Simulation summary

1. Rb2V3O8 (space group P4bm): r2SCAN meta-GGA (remark: the magnetic order is undecided) net spin moment 0.08 μB/atom
2. La₂ZnP₄ (space group P2₁): HSE06 hybrid DFT net spin moment 0.00 μB/atom
3. RaSn₂O₅ (space group Cmce): HSE06 hybrid DFT net spin moment 0.00 μB/atom
4. Zr30In5CBi18 (space group P-31m): DFT (PBEsol) net spin moment 0.00 μB/atom
5. BiGaO₃ (space group R3c): r2SCAN meta-GGA net spin moment 0.00 μB/atom
6. MgMn₃Au₂Te₁₂ (space group Pm): r2SCAN meta-GGA (remark: the magnetic order is undecided) net spin moment 0.73 μB/atom
7. Gd₁₇BiO₂₇ (space group P3): r2SCAN meta-GGA (remark: the magnetic order is undecided) net spin moment 0.16 μB/atom
8. Hf2ZrO5Se (space group P21/c): r2SCAN+rVV10 net spin moment 0.00 μB/atom
9. B13C3N12 (space group P-6): r2SCAN meta-GGA net spin moment 0.00 μB/atom
10. La3HfN4 (space group P2/c): r2SCAN meta-GGA net spin moment 0.00 μB/atom
11. Lu₂YO₃(OH)Se (space group R3̄m): optB86b-vdW net spin moment 0.00 μB/atom
12. Ba₆Bi₂Mg₂Te₅ (space group R3̄m): r2SCAN+rVV10 net spin moment 0.00 μB/atom
13. IrSbP (space group P2₁): r2SCAN+rVV10 net spin moment 0.00 μB/atom
14. Th₂N₂Te (space group I4/mmm): HSE06 hybrid DFT net spin moment 0.00 μB/atom
15. Y₃RhSb₃ (space group P3m1): DFT (PBEsol) net spin moment 0.00 μB/atom
16. Cs₈(N₃)₇(OH) (space group Pmm2): r2SCAN meta-GGA net spin moment 0.00 μB/atom